Simulation summary

With DFT-PBE, we obtain for a (100)-oriented surface of zinc tin nitride (ZnSnN2) in Pca2_1, no. 29 (slab thickness = 5.9 Å) a surface energy of 1.02 J/m^2. Calculations on the (11-20) surface of Si2CGe in P3m1 (6.9 Å film) with PET-OMat-S (machine-learned potential) yield a surface energy of 0.36 J/m^2. Calculations on the (11-20) surface of FePd in R-3m (5.3 Å film) with DFT-PBE (remark: doubtful: it includes the strain energy of another functional's geometry) yield a surface energy of 1.79 J/m^2. With DFT (LDA), we obtain for a (100)-oriented surface of marcasite-type ruthenium diarsenide in Pnnm, no. 58 (slab thickness = 5.4 Å) (remark: doubtful: it includes the strain energy of another functional's geometry) a surface energy of 2.41 J/m^2. Calculations on a (100)-oriented surface of Ta2HfO6 in I4/mmm, no. 139 (slab thickness = 5.3 Å) with revPBE (remark: doubtful: it includes the strain energy of another functional's geometry) yield a surface energy of 1.39 J/m^2. Calculations on a (100)-oriented surface of calcium copper oxychloride (Ca2CuO2Cl2) in I4/mmm, no. 139 (slab thickness = 7.6 Å) with DFT (LDA) yield a surface energy of 0.94 J/m^2. Calculations on a (100)-oriented surface of ordered TiSi1.5Ge0.5 in C2, no. 5 (slab thickness = 6.4 Å) with optB88-vdW (remark: doubtful: it includes the strain energy of another functional's geometry) yield a surface energy of 1.78 J/m^2. Calculations on a (010)-oriented surface of Si2GeN4 in P2_1/m, no. 11 (slab thickness = 7.5 Å) with MS2 (remark: doubtful: it includes the strain energy of another functional's geometry) yield a surface energy of 2.61 J/m^2. With SevenNet-0 (machine-learned potential), we obtain for a (11-20)-oriented surface of GeSiCSn in P3m1, no. 156 (slab thickness = 3.7 Å) a surface energy of 0.72 J/m^2. Calculations on a (10-10)-oriented surface of Zn3Cd3TeS2Se3 in P31m, no. 157 (slab thickness = 12.6 Å) with DFT-PBE yield a surface energy of 0.25 J/m^2. With DFT (r2SCAN), we obtain for the (010) surface of Zr2CSi in Pmc21 (15.1 Å film) a surface energy of 2.10 J/m^2. Calculations on a (001)-oriented surface of Hf3CN2 in I4/mmm, no. 139 (slab thickness = 6.9 Å) with PET-OMAD-S (machine-learned potential) yield a surface energy of 1.30 J/m^2. Calculations on a (001)-oriented surface of sodium tetrathiostannate (Na4SnS4) in P-42_1c, no. 114 (slab thickness = 14.0 Å) with WC (remark: doubtful: it includes the strain energy of another functional's geometry) yield a surface energy of 0.40 J/m^2. With PET-MAD-S 1.6+D3(BJ) (machine-learned potential), we obtain for a (010)-oriented surface of ordered Al0.5Ga0.5As in Cm, no. 8 (slab thickness = 6.0 Å) a surface energy of 0.87 J/m^2. With MACE-MPA-0 (machine-learned potential), we obtain for the (10-10) surface of HfNb2CN2 in P-3m1 (10.9 Å film) a surface energy of 2.16 J/m^2. With PET-OMat-S (machine-learned potential), we obtain for a (100)-oriented surface of FeLiP in P4/nmm, no. 129 (slab thickness = 3.6 Å) a surface energy of 1.39 J/m^2. Calculations on a (10-10)-oriented surface of NiAs-type CuSn (slab thickness = 3.6 Å) with MACE-MPA-0 (machine-learned potential) yield a surface energy of 0.54 J/m^2. Calculations on a (001)-oriented surface of AlCu2Co2 in I4/mmm, no. 139 (slab thickness = 21.9 Å) with PET-OMat-S (machine-learned potential) yield a surface energy of 1.61 J/m^2. With DFT (LDA), we obtain for a (110)-oriented surface of B3 aluminum antimonide (slab thickness = 15.2 Å) a surface energy of 0.71 J/m^2. Calculations on a (100)-oriented surface of orthorhombic magnesium germanium nitride (slab thickness = 11.0 Å) with DFT-PBEsol yield a surface energy of 1.75 J/m^2. Calculations on a (11-20)-oriented surface of anti-CdI2-type silver subfluoride (slab thickness = 4.4 Å) with DFT-PBEsol yield a surface energy of 0.85 J/m^2. With CHGNet 0.3.0 (machine-learned potential), we obtain for a (11-20)-oriented surface of O3-potassium chromium disulfide (slab thickness = 7.2 Å) a surface energy of 0.25 J/m^2. Calculations on the (010) surface of LuSc2N3 in Immm (6.9 Å film) with LAK (remark: doubtful: it includes the strain energy of another functional's geometry) yield a surface energy of 1.28 J/m^2. Calculations on the (10-10) surface of Mo3CrN4 in P-3m1 (4.9 Å film) with DFT (r2SCAN) (remark: doubtful: it includes the strain energy of another functional's geometry) yield a surface energy of 1.75 J/m^2.